Task: estimate the HSEsol result for Ti5NbC2N4 (space group No. 38).
Answer: DOS near E_F (about ±0.4 eV) 0.327 states/eV per atom

Q: What does r2SCAN+SOC give for TiNbMn2 (space group No. 123)?
A: The net spin moment is 0.15 μB per atom.

Task: estimate the PBEsol result for AuNi (space group No. 221).
Answer: formation enthalpy 0.09 eV per atom

Q: What does r2SCAN+D3(BJ) give for Ba3Bi2O8 (space group No. 166)?
A: The effective mass of electrons is 0.37 mₑ.

Q: What does HISS+SOC give for Ru6GeSi2 (space group No. 174)?
A: The calculated E_g is 0.00 eV.

Q: What does GW (G0W0@r2SCAN) give for Ga2AlP3 (space group No. 20)?
A: The calculated lowest direct bandgap is 2.322 eV.

Q: What does r2SCAN give for CaPtCu2 (space group R3m)?
A: The formation enthalpy is -0.39 eV per atom.

Q: What does LDA give for NbRhGe (space group No. 216)?
A: The lowest zone-center optical phonon frequency (negative if imaginary) is 205.8 1/cm.

Task: estimate the LAK result for chalcopyrite zinc germanium arsenide (space group No. 122) (+3.6% biaxial strain in the (001) plane, other dimensions held).
Answer: calculated E_g 0.44 eV
Experimentally, unstrained ZnGeAs2 (chalcopyrite, I-42d) has a band gap of 1.15 eV (at Γ).

Task: estimate the PBEsol result for AlHfIr2 (space group Fm-3m).
Answer: DOS near E_F (about ±0.2 eV) 0.893 states/eV per atom, ⟨v_F⟩ 3.083 10⁵ m/s, Drude ħω_p (rms average over x, y and z) 4.749 eV and mean ρ_0 × λ over crystal directions 8.149 10⁻¹⁶ Ω m²

Q: What does r2SCAN give for CuAgGa2Br8 (space group No. 5)?
A: The Cu–neighbour distance averaged over the 4 closest atoms is 2.452 Å and the Ag–neighbour distance averaged over the 4 closest atoms is 2.697 Å.

Q: What does HSE12s give for Sc2CrAuC (space group No. 123) (at 4 GPa)?
A: The DOS near E_F (about ±0.2 eV) is 0.364 states/eV per atom and the degree of spin polarisation around E_F is -32.80 %.

Q: What does PET-MAD-S 1.6 (machine-learned potential) give for InGa2Al2As5 (space group No. 44)?
A: The Voigt–Reuss–Hill shear modulus is 36.74 GPa, the isotropic Young's modulus in the Voigt–Reuss–Hill (VRH) scheme is 92.41 GPa, the polycrystalline Poisson's ratio ν (Hill average) is 0.258, the empirical Vickers hardness estimate is 5.548 GPa, the longitudinal wave speed c_L in a polycrystal is 4.872 km s⁻¹ and the v_t (polycrystal) is 2.784 km s⁻¹.

Task: estimate the PBEsol result for Sc3RuAg2 (space group P4/mmm) (+2% uniaxial strain along [001]) (remark: without LO-TO splitting).
Answer: highest phonon wavenumber at q = 0 (without LO–TO splitting) 286 1/cm

Task: estimate the HSE06+D3(BJ) result for In4SeS3 (space group No. 8) (remark: without LO-TO splitting).
Answer: highest phonon wavenumber at q = 0 (without LO–TO splitting) 322 1/cm

Task: estimate the r2SCAN result for Si2S3O (space group No. 5) (+2% biaxial strain in the (010) plane).
Answer: energy difference ΔE with respect to the unstrained lattice 4.592 meV/atom and direction-averaged in-plane stress σ_ip (positive for tension) 1.735 GPa

Q: What does r2SCAN-L give for YNi2Ga (space group R-3m)?
A: The cell volume per atom is 16.5 Å3/atom.

Q: What does HSE06 give for Rb2SrCd2S4 (space group No. 12) (+1% biaxial strain in the (001) plane)?
A: The calculated E_g is 2.71 eV.

Task: estimate the PET-OMAD-S+D3(BJ) (machine-learned potential) result for CaMgSe2 (space group No. 123) (-0.5% biaxial strain in the (100) plane).
Answer: cell volume per atom 21.8 Å3/atom

Q: What does r2SCAN give for AuGaSTe (space group Cc) (remark: without LO-TO splitting)?
A: The highest phonon wavenumber at q = 0 (without LO–TO splitting) is 378 1/cm.

Q: What does HSE06 give for LiRbK2OI2 (space group No. 107)?
A: The density ρ is 2.948 g cm⁻³, the average nearest-neighbor distance ⟨d_NN⟩ is 2.707 Å, the cell length a is 5.358 Å, the unit cell dimension c is 17.28 Å and the average distance from the Li site to its first coordination shell is 1.721 Å.

Q: What does TASK give for Na2In2S3Te (space group No. 5)?
A: The effective mass of electrons is 0.47 mₑ.

Task: estimate the PBEsol result for Mg2IrCu3 (space group R-3m).
Answer: lowest zone-center optical phonon frequency (negative if imaginary) 80.94 1/cm, basal-plane ρ_e-ph at 300 K 12.14 μΩ cm, ρ_c (phonon-limited, 300 K) 16.59 μΩ cm, λ 0.246 and electron MFP at 300 K 9.750 nm

Q: What does PBEsol give for ZrReSi (space group No. 189)?
A: The formation enthalpy is -0.82 eV per atom.